Simulation summary

In3AlN3P [#156], C_N defect (next to 1 Al), 1 out of 12 / r2SCAN+D4 / density of states within about 0.4 eV of the Fermi level 0.068 states/eV per atom
InBi (indium bismuthide) [#129], P_Bi defect, 1 out of 16 / r2SCAN (remark: doubtful: it relaxed to a cell whose proportions differ from the given one's by over 8%) / substitution energy 0.34 eV
La5PSe4 [#139] / MS1 / density of states within about 0.2 eV of the Fermi level 0.477 states/eV per atom
RuCoCu, (10-10) slab, thickness of about 9 Å, with substitution of the outermost Cu by Ni / PBEsol / mean distance to the nearest neighbour 2.434 Å / height between the outermost atoms 7.807 Å / distance from a replaced site to the nearest atom of the rest of the film 2.450 Å
Ga8Te3Se4S [#1], As_Se defect (site 3 of 4), 1 out of 8 / HSE06+D3(BJ) (remark: doubtful: the cell isn't fully relaxed) / calculated widest gap near the Fermi level 0.850 eV / calculated gap between filled and empty levels 0.000 eV / net spin moment of the cell 0.500 μB / largest spin moment on one atom 0.114 μB
Mg2Cd2S3Te [#156] / r2SCAN / hole mass (harmonic mean over directions) 0.367 m_e
RuAgCu2 [#156], (11-20) slab, slab thickness = 4.0 Å / BEEF-vdW / net magnetic moment 0.21 μB/atom
Ti3Sn [#221], Lu_Ti defect, 1 out of 24 / BEEF-vdW / density of states within about 0.4 eV of the Fermi level 1.498 states/eV per atom
Pt4InP [#123], V_P^0 defect, 24-atom simulation cell, with respect to the elemental phases / vdW-DF-C09 (remark: doubtful: it includes the strain energy of another functional's geometry) / formation energy 3.06 eV
Ba6Au2Al [Fmmm] / r2SCAN / calculated band gap 0.00 eV
Nb4B2SnGe [P-6m2], (11-20) surface, 8.2 Å film / HSE06 / calculated band gap 0.00 eV
GaAl4N5 [#71], (001) slab, slab thickness = 7.2 Å / HSE06 / calculated band gap 1.77 eV
MgBeZn2Te4 [#156], Sb_Zn defect (site 1 of 2), 1 out of 8 / HSE06 / calculated widest gap near the Fermi level 0.862 eV / calculated gap between filled and empty levels 0.149 eV / net spin moment of the cell 1 μB / largest spin moment on one atom 0.415 μB
SrCaAuAg, (110) slab, thickness of about 8 Å, with substitution of the outermost Ag by Hg / PBEsol / density of states within about 0.2 eV of the Fermi level 0.838 states/eV per atom
La3IrAu [#63], Ir_La^0 defect (4-fold site), 30 atoms per supercell / r2SCAN / density of states within about 0.4 eV of the Fermi level 0.820 states/eV per atom
SnPt3S2Se6, two-dimensional (2D) nanosheet / HSE06 / calculated widest gap near the Fermi level 1.693 eV / calculated gap between filled and empty levels 1.693 eV
Cd3SSe2 [#186], (10-10) slab, slab thickness = 3.7 Å / PET-OMAD-S (machine-learned potential) / surface energy 0.28 J/m2
Ti2WCuAl8 [Amm2] / SOGGA11 / density of states within about 0.4 eV of the Fermi level 0.440 states/eV per atom
Ca2HfZr3Ir4 [#21] / WC / density of states within about 0.4 eV of the Fermi level 0.649 states/eV per atom
SrZn3 [#12], Li_Zn defect (site 3 of 3), 1 out of 27 / PBEsol / density of states within about 0.4 eV of the Fermi level 0.488 states/eV per atom
Ru2Ni [Cmcm] / PBEsol / lowest optical phonon at the zone centre (negative if imaginary) 155.8 cm⁻¹
V2AuS4 [Imm2], (110) surface, 9.2 Å film / HSE12s / density of states within about 0.2 eV of the Fermi level 0.174 states/eV per atom
InAl2As2Sb [#119], (100) slab, slab thickness = 8.5 Å / HSE06 / calculated smallest direct gap 1.811 eV
TaRe3S4Te4 [#160], As_S defect (next to 3 Re), 1 out of 16 / r2SCAN / density of states within about 0.4 eV of the Fermi level 0.423 states/eV per atom
Ta3CSe3 [#148], two-dimensional (2D) nanosheet, 1-layer / r2SCAN+D3(BJ) / work function 4.80 eV
NbPtCu, (11-20) film, about 9 Å thick, with Ni for the outermost Cu / LDA / work function 5.00 eV
In5Ge [#65], (010) slab, slab thickness = 8.2 Å / HSE06 (remark: doubtful) / work function 3.92 eV
MgTl2SnTe4 [I-42m], neutral Sn interstitial, 32-atom cell / HSE06 / largest shift of a host atom 1.729 Å
Zr3PtCu2Al3 [#157] / r2SCAN / lattice constant a 6.594 Å / lattice constant c 4.048 Å
HfTa2N [P4/nmm], Mo substituting for Hf, 1 in 8 / r2SCAN / density of states within about 0.4 eV of the Fermi level 0.665 states/eV per atom
TiMoCo6 [#25] / PBEsol / density of states within about 0.4 eV of the Fermi level 1.286 states/eV per atom / spin polarisation near the Fermi level -5.51 % / largest spin moment on one atom 0.493 μB
Y8As3Te4S [#166] / PET-OMat-S (machine-learned potential) / bulk modulus 67 GPa